Computed values

[r2SCAN+rVV10 on r2SCAN geometries] cobalt disilicide (CoSi₂) (Fm-3m), (111) cleavage with Cu replacing Co atoms at the fracture plane, fluorite (C1) structure, 2.05 Cu atoms/nm², i.e. 1 per 4 primitive cells of the cleavage plane, no net charge in the cell, fracture between atomic planes separated by 1.53 Å, both surfaces terminated by Si (remark: not checked against measurements): change in relaxed cleavage energy per copper atom (energy of segregation from the crystal to the cleaved surface, negative means embrittlement) = -0.42 eV, relative change in relaxed W_sep vs. the pure crystal = -3.6 %, relaxed work of separation W_sep (both surfaces combined) = 3.70 J/m²
[ωB97M-V//ωB97X-D3(BJ)] the gas-phase ligand exchange Nb((CH3)3CN)(N(CH3)2)3 + BCl3 → Nb((CH3)3CN)(N(CH3)2)2Cl + BCl2N(CH3)2 (remark: not checked against measurements): enthalpy change of the reaction at 298 K = -166.2 kJ/mol, molar Gibbs energy change on reaction at 100 °C and a pressure of 1 bar = -171.3 kJ/mol, molar Gibbs energy change on reaction at 200 °C and a pressure of 1 bar = -172.6 kJ/mol, molar Gibbs energy change on reaction at 300 °C and a pressure of 1 bar = -173.9 kJ/mol, molar Gibbs energy change on reaction at 400 °C and a pressure of 1 bar = -175.1 kJ/mol
[ωB97M-V//r2SCAN+rVV10] α-AlF₃(01-12) at the pentacoordinated surface site, reaction Al* + 3 F* + 2 PEt3(g) → Al vacancy + AlF3(PEt3)2(g) at a top Al atom (originally bonded to 5 F), surface area of 1.92 nm² per cell (remark: not checked against measurements): overall reaction energy per removed atom = 3.19 eV
[harmonic transition-state theory on optB88-vdW//rev-vdW-DF2] reaction ZrCp2Cl2* + Si* → ZrCp2Cl* + SiCl* on Si-terminated ZrSi2(021) (axes c < a < b) (remark: the same calculation in rev-vdW-DF2 missed its lab check on barriers; the barrier may be far too high, as the path may not begin at the reactant's lowest pose): log₁₀(k1/s⁻¹), forward step, per site with θ = 1 for each adsorbed reactant, T = 200 °C = 4.0, log₁₀(k1/s⁻¹), forward step, per site with θ = 1 for each adsorbed reactant, T = 300 °C = 5.4, log₁₀(k1/s⁻¹), forward step, per site with θ = 1 for each adsorbed reactant, T = 400 °C = 6.5, log10 of the backward rate constant in site⁻¹ s⁻¹ at 300 °C and unit coverages = 6.5
[HSE06 hybrid DFT] β-gallium(III) oxide (C2/m), Si_Ga–Fe_Ga complex, ground-state structure at each charge state q (remark: the supercell may bias an open shell's anisotropy; not checked against measurements): lowest eigenvalue of the elastic dipole tensor in charge state +1, with the Fermi level at the VBM (positive for lattice expansion) = -4.8 eV, intermediate principal value of the elastic dipole tensor (positive = expansive) for charge state +1, Fermi level at the VBM = -3.4 eV, largest elastic dipole eigenvalue at charge +1, Fermi energy at the valence-band maximum (positive if the lattice expands) = -1.6 eV
[HSE06 hybrid DFT] PZT 50/50 (Pb₂ZrTiO₆) (R3m), Ag_Ti: nearest-neighbour Ag–O distance, charge state -3 = 2.09 Å, displacement of Ag from the lattice site in charge state -3 = 0.70 Å
[PBEsol on r2SCAN+rVV10 geometries] free-standing Hf₀.₅Zr₀.₅O₂ slab (parent phase: monoclinic P21/c, orientation: (101), cation layers: 8), alternating Hf/Zr layers, coverage of 2 H₂O per 41 Å² surface cell on each side (remark: not checked against measurements): ΔE vs. bulk m-phase (P21/c) and free H₂O at 0 K = 95.5 meV per cation
[detailed balance with unit sticking on RPBE//rev-vdW-DF2] CH₃C(CH₃)NCHCH₂ adsorbed on the Al-terminated Ni₂Al₃(10-11) surface (remark: the same calculation in rev-vdW-DF2 missed its lab check on binding energies): log10(k_des/s⁻¹) at 200 °C = 3.3, log10(k_des/s⁻¹) at 300 °C = 6.2, log10(k_des/s⁻¹) at 400 °C = 8.3
[optB88-vdW on rev-vdW-DF2 geometries] adsorbate-free AlN(10-10), ordered monolayer of the phosphonic acid C12H24F3O3P (R-PO(OH)2 → RPO3H* + H*, R = 12,12,12-trifluorododecyl, H* on a surface anion) (remark: this kind of calculation missed its lab check; at one density or more, protons moved, so the layer isn't quite the equation's product; at one density or more, the molecules pull a cation off the surface, and may etch it): SAM packing density with the lowest energy per adsorbate (2.59 vs 3.24 vs 4.32) = 3.24 molecules/nm²
[r2SCAN meta-GGA] wurtzite ZnO (P63mc), Ga on Zn's site next to Na on Zn's site, charge 0, C1 symmetry (remark: the defect has a further local mode, which wasn't calculated): average distance between the defect Na atom and 4 neighboring O atoms = 2.182 Å, total spin magnetic moment = 0 μ_B
[RPBE//r2SCAN+rVV10] bare GaP(110), etch step *PH2 + *PH → *P + PH3(g) (PH3 forming from PH2 and a neighbouring PH; once the site has reacted with 3 HF), 1.25 nm² cell (remark: not checked against measurements; other bonds change too; the initial surface may have a lower form): reaction energy (to the separated products, at the best site found) = 0.62 eV
[r2SCAN+rVV10] otherwise H-covered Si(110), band of the antisymmetric Ge-H stretch of GeH3 bonded to Ge (2 modes per cell) at the reacting site after the step GeH4(g) → GeH3* + H* (at two bonded surface atoms (bare Ge and bare Ge)), 1.3 nm² cell (remark: not checked against measurements; the product may have lower forms): IR intensity per cell with the field normal to the surface = 0.1 km/mol
[HSE06-D3(BJ)//r2SCAN+rVV10] Ge(110) with a monolayer of F (one on each outermost Ge atom), etch step (*Ge)(*GeF)GeF2 + HF(g) → (*Ge)GeF3 + *GeHF (HF breaking the Ge-Ge chain bond; once the site has reacted with 1 F2), simulation cell of 1.36 nm² (remark: r2SCAN+rVV10 missed its lab check on barriers): E_act (adsorbed reactants → TS) = 1.59 eV, E(TS) − E(separated reactants) = 1.25 eV, reverse activation energy = 1.48 eV
[r2SCAN+rVV10] one He atom on free-standing graphene with a 16-atom hole (four rings, fused as in pyrene) whose 10 rim atoms each carry one F, in the physisorbed state: distance from the midplane of the sheet = 0.19 Å, off-center distance from the middle of the defect, parallel to the surface = 0.14 Å, QTAIM charge of He = 0.00 e, distance from the guest He to the nearest F atom in the sheet = 2.95 Å, maximum atomic displacement Δr_max within the membrane = 0.01 Å
[LAK on r2SCAN geometries] amorphous In-Zn mixed oxide with a molar In-to-Zn ratio of 5:1, Zn atom (bonded to 5 O at 1.93 to 2.14 Å), pristine structure from quench run 4 (remark: such values missed their lab check; a learned potential made the glass): ⁶⁷Zn quadrupole coupling constant (C_Q) = -13.2 MHz
[PBEsol ΔSCF on r2SCAN+rVV10 geometries] bare (-111) surface of monoclinic HfO₂, C atom (bonded to N and 3 C; one of 2 alike) of intact adsorbed SiH2(NHtBu)2, adsorbed at a surface density of 0.76 × 10¹⁴ per cm² (remark: its lab check passed, but had no case like this; at best metastable, as a reacted form is lower): BE(C 1s) relative to E_vac of the surface prior to adsorption (single-line experimental calibration) = 291.28 eV
[rev-vdW-DF2] adsorbate-free GaN(10-10), ordered monolayer of the phosphonic acid C11H26NO3P (R-PO(OH)2 → RPO3H* + H*, R = 11-aminoundecyl, H* on a surface anion), molecular coverage 4.06 nm⁻², 2 per periodic cell (remark: this kind of calculation missed its lab check; such changes were mostly too negative; protons moved, so the layer isn't quite the equation's product): work function change upon coating (vacuum level shift, no band bending) = 0.26 eV
[optB88-vdW//rev-vdW-DF2] reaction Al(CH3CH(CH2)CH3)3* → Al(CH3CH(CH2)CH3)2* + CH3CH(CH2)CH3* on Al/Ni-terminated NiAl(110) precovered with 1.2 iPr-dad per nm², 1.64 nm² cell, iPr-dad: 1,4-diisopropyl-1,4-diazabutadiene (remark: the same calculation in rev-vdW-DF2 missed its lab check on clean surfaces' barriers; it binds differently on the clean surface): transition-state destabilization relative to the clean surface, both energies referenced to the gas (positive = less stable) = 0.33 eV
[HISS] α-Al2O3 (R-3c), interstitial Ta, net spin 2 μB at charge -1 and 1 μB at charge -2, in a metastable form at charge -2 (remark: one charge is never the lowest (negative U); the spin is unsure): mass-weighted lattice relaxation ΔQ between the -1 and -2 charge states = 1.66 amu^½ Å, max. atomic displacement, -1/-2 = 0.13 Å
[binary-encounter-Bethe (BEB) theory on G0W0 levels//ωB97X-D3(BJ)] gaseous SiMe4, name: tetramethylsilane (remark: this method missed its lab check): maximum total ionisation cross section by electron impact = 16.5 Å²
[r2SCAN+rVV10//rev-vdW-DF2] Ir(hexafluoroacetylacetonate)* + O* → Ir(CF₃C(O)CC(CF₃)O)* + OH* on Ir(100), hfac: hexafluoroacetylacetonate (remark: the same calculation in rev-vdW-DF2 missed its lab check): activation energy relative to the separately adsorbed reactants = 1.23 eV
[G0W0@ωB97X-D3(BJ)//ωB97X-D3(BJ)] gaseous SiH3(CH2tBu), name: (neopentyl)silane (remark: not checked against measurements): binding energy of the occupied level numbered 13 from the HOMO, degenerate sets counted once = 22.3 eV, binding energy of the occupied level numbered 14 from the HOMO, degenerate sets counted once = 25.9 eV
[PBEsol ΔSCF on r2SCAN+rVV10 geometries] uncovered (0001) face of titanium, O atom (in C2H3O; bonded to C, and to 3 Ti of the surface) of reacted acetic acid (split into C2H3O (on Ti) and OH (on Ti)), adsorbed at a surface density of 0.84 × 10¹⁴ per cm² (remark: its lab check passed, but had no case like this; other products may be lower): O 1s core-level binding energy (CLBE, Fermi-level reference, aligned to one measured peak) = 532.38 eV
[r2SCAN on r2SCAN+rVV10 geometries] hydroxyl-terminated hexagonal La₂O₃(0001) with a surface OH density of 10.0 nm⁻², F atom (bonded to 3 La of the surface) of reacted ClF3 (split into ClF2 (on La) and F (on La)), adsorbed at a surface density of 0.83 × 10¹⁴ per cm² (remark: one of several forms of this termination; the surface is metastable, as it has a lower form; other products may be lower): atoms-in-molecules (AIM) charge on F in the ground state = -0.82 e
[transition-state theory on r2SCAN+rVV10] hydroxylated bixbyite In₂O₃(111) with 3.4 bridging OH/nm², reaction OH* + H2O2 → OOH* + H2O (surface group's replacement), A = 1.78 nm² per surface cell (remark: not checked against measurements; a higher saddle may lie on the way; the barrier may be largely the molecule's release from another site; the products lie above the transition state; the saddle may be that of another motion): log k (base 10, s⁻¹) referenced to the adsorbed state, T = 100 °C = 8.0, log k (base 10, s⁻¹) referenced to the adsorbed state, T = 200 °C = 9.1, log k (base 10, s⁻¹) referenced to the adsorbed state, T = 300 °C = 9.9, log k (base 10, s⁻¹) referenced to the adsorbed state, T = 400 °C = 10.4
[r2SCAN+rVV10//rev-vdW-DF2] Rh(100) with adsorbed CH₃CO (remark: the same calculation in rev-vdW-DF2 missed its lab check): formation energy w.r.t. CH₄(g) + H₂O(g) + H₂(g) = 1.09 eV
[DD-r2SCAN] α-quartz silica, As_Si–Al_Si complex, ground-state structure at each charge state q (remark: its two charges lie on unlike sites or axes; not checked against measurements): trap level Et − Ev (0/+) = 2.13 eV, linear pressure coefficient of ε(+1/0) − E_VBM = 13 meV/GPa, pressure coefficient of the (+1/0) transition level relative to the conduction band, as depth below the CBM = 116 meV/GPa
[a mean-field microkinetic model on r2SCAN+rVV10//rev-vdW-DF2 (worse than guessing on published processes)] CpNi(allyl)/O₂ thermal ALD process for Ni on a Ni(111) surface, doses: 10 Pa for 2 s then 100 Pa for 10 s, with 5 s purges (remark: this model missed its lab check; the growth of metal is probably false, as such processes give oxides; the model has no sink for the precursor's carbon, so any that stays limits growth; saturation is unsure, as dense layers rebuild the surface; no growth of Ni, with solid C favoured; that may be false, as this functional puts deposition too far uphill): net Ni GPC at 100 °C = 0.00 atoms/nm²
[ωB97M-V/C-PCM//B3LYP-D4] H₃PO₄-assisted hydrolysis of the Si-O bond of Si(CH₂OH)(OH)₂-OSiH₃ in water (cluster model of a low-k film or silane monolayer), 3 additional explicit water molecules, 1 M etchant, associative mechanism (remark: this method missed its lab check; in ωB97M-V/SMD it lies below a neighboring minimum, so is no barrier from that side; a structure keeps a stray imaginary mode): free energy of TS1 (Si–O formation with H transfer) relative to the isolated reactants at 25 °C = 75.6 kJ/mol
[r2SCAN+rVV10] fluorinated rutile SnO2(110), with 4.7 terminal F and 4.7 bridging F per nm², etch step *SnF2 + *O + HF(g) + HF(g) → *SnF2-F + *O-H + HF(g) (HF splitting its H-F bond over SnF2 and O, with a second HF as the proton's relay), at a site with one Sn that starts bonded to O at 2.02, O at 2.02, O at 2.03, O at 2.03, F at 2.08 and F at 2.08 Å, 1.29 nm² cell (remark: sensitive to the slab's thickness): final-state length of the newly formed Sn–F bond = 1.92 Å, final-state length of the newly formed O–H bond = 0.99 Å
[r2SCAN with semicore states] amorphous In-Ga mixed oxide with a molar In-to-Ga ratio of 1:5, O atom (bonded to 3 Ga at 1.80 to 2.01 Å), pristine structure from quench run 7 (remark: such values missed their lab check; a learned potential made the glass): oxygen-17 quadrupolar coupling C_Q = 5.75 MHz
[one-shot HSE06 on r2SCAN+rVV10 orbitals and geometries] freestanding (0001)-oriented film of wurtzite AlN (P63mc, 7 cation layers thick), 2×2 slab, 3 OH⁻ on the positive face and 3 H⁺ on the negative face, 1 In on the Al sublattice of the middle layers per 33 Å² cell (remark: not checked against measurements; sensitive to the arrangement of H; the k-mesh can miss a band edge): IE (positive polar face) = 6.02 eV, IE of the P⁻ face = 4.38 eV, electron affinity of the positive polar surface = 2.46 eV, χ (P⁻ surface) = 0.82 eV, calculated energy band gap (counting any surface states) = 3.56 eV